DFT results

PET-OMat-S (machine-learned potential) gives Mo₂VZr₃Ge₄ (Amm2) a polycrystalline transverse sound velocity of 3.319 km s⁻¹ and a Debye characteristic temperature from elastic data of 425.2 K.
r2SCAN gives Cu₂SrBa₃As₂O₂ (Pm) a polycrystalline transverse sound velocity of 2.318 km s⁻¹ and a Debye characteristic temperature from elastic data of 266.9 K.
MACE-MPA-0 (machine-learned potential) predicts that In₄AlCu₃Ni₂ (Cm) has a polycrystalline transverse sound velocity of 2.184 km s⁻¹ and a Debye characteristic temperature from elastic data of 286.5 K.
PET-MAD-S 1.6 (machine-learned potential) predicts that K4As3PH4 (P1) has a polycrystalline transverse sound velocity of 1.560 km s⁻¹ and a Debye characteristic temperature from elastic data of 172.7 K.
PET-OMat-S (machine-learned potential) predicts that Pd11PtAl4 (Amm2) has a polycrystalline transverse sound velocity of 2.351 km s⁻¹ and a Debye characteristic temperature from elastic data of 319.4 K.
LDA predicts that Al₃AsSb₂ (P6₃mc) has a polycrystalline transverse sound velocity of 2.758 km s⁻¹ and a Debye characteristic temperature from elastic data of 307.4 K.
EAM (force field) predicts that Pd₂NiCo₄Fe (Cm) has a polycrystalline transverse sound velocity of 2.393 km s⁻¹ and a Debye characteristic temperature from elastic data of 347.2 K.
PBEsol predicts that Sr₄Zn₂As₂BiSb (Cm) has a polycrystalline transverse sound velocity of 2.161 km s⁻¹ and a Debye characteristic temperature from elastic data of 230.2 K.
Stillinger-Weber (force field) gives ZnCd5S2SeTe3 (Cm) a polycrystalline transverse sound velocity of 2.185 km s⁻¹ and a Debye characteristic temperature from elastic data of 236.8 K.
MACE-MPA-0 (machine-learned potential) gives Au₂Rb₅KBr₄ (C2/m) a polycrystalline transverse sound velocity of 1.302 km s⁻¹ and a Debye characteristic temperature from elastic data of 124.6 K.
MACE-MPA-0 (machine-learned potential) gives NbTa₃N₄O₄ (Cm) a polycrystalline transverse sound velocity of 2.918 km s⁻¹ and a Debye characteristic temperature from elastic data of 406.3 K.
vdW-DF gives TiRb₂Br₂Cl₄ (I4/mmm) a polycrystalline transverse sound velocity of 1.495 km s⁻¹ and a Debye characteristic temperature from elastic data of 156.4 K.